Simulation summary

Compound	Space group	Functional	Result
Ca2MgNi9	R-3m	DFT (r2SCAN)	Ni–Ni nearest-neighbor distance 2.37 Å; distance between the nearest magnesium and nickel atoms 2.80 Å; distance between the nearest calcium and nickel atoms 2.82 Å
Nd3NbO7	Pnma	DFT (r2SCAN)	distance between the nearest niobium and oxygen atoms 1.92 Å; distance between the nearest neodymium and oxygen atoms 2.33 Å
K₂CeAg₂Se₄	#12	r2SCAN+rVV10	distance between the nearest silver and selenium atoms 2.62 Å; distance between the nearest cerium and selenium atoms 2.88 Å; distance between the nearest potassium and selenium atoms 3.33 Å
In₂NpBr₃F₃	#44	DFT (r2SCAN)	distance between the nearest neptunium and fluorine atoms 2.35 Å; distance between the nearest indium and fluorine atoms 2.87 Å; distance between the nearest indium and bromine atoms 3.03 Å
V₆W₅Al	#71	DFT (r2SCAN)	distance between the nearest vanadium and tungsten atoms 2.61 Å; distance between the nearest vanadium and aluminum atoms 2.68 Å
K₃Y₂PaS₆	#12	r2SCAN+rVV10	distance between the nearest protactinium and sulfur atoms 2.77 Å; distance between the nearest yttrium and sulfur atoms 2.77 Å; distance between the nearest potassium and sulfur atoms 3.15 Å
Co₃Ti(PO₄)₄	#6	r2SCAN+U	distance between the nearest phosphorus and oxygen atoms 1.49 Å; distance between the nearest cobalt and oxygen atoms 1.85 Å; distance between the nearest titanium and oxygen atoms 1.89 Å
full-Heusler Ni₂ZrSn	-	DFT (r2SCAN)	distance between the nearest nickel and tin atoms 2.71 Å; distance between the nearest nickel and zirconium atoms 2.71 Å